Computed values

With HSE06 hybrid DFT, we obtain for Sc on Hf's site next to interstitial Li in monoclinic HfO2 [P21/c] (charge +1, spin 1/2, about C1 symmetry, nucleus: Li with 5 O at 1.83 to 2.14 Å, 1 Sc at 2.43 Å and 2 Hf at 2.66 to 2.81 Å, part of the defect, 2.14 Å from the atom with the most spin) a principal ⁷Li hyperfine value (smallest in size) of 0.71 MHz, a principal ⁷Li hyperfine value (middle in size) of -5.28 MHz and a principal ⁷Li hyperfine value (largest in size) of -6.25 MHz.

With r2SCAN+rVV10, we obtain for the band of the O-H stretch of hydrogen-bonded OH bonded to Si (the higher in wavenumber of 2 such; 2 modes per cell) at the reacting site before the step O-H* + HfCl4 → O-HfCl3* + HCl on α-quartz SiO2(0001) with 9.7 geminal silanols per nm² (1.4 nm² cell) a mean length of the stretching bonds of 0.975 Å, a Cartesian force constant between the bond's two atoms (along the bond) of 44.0 eV/Å² and a hydrogen-bond length from H to O of 2.03 Å.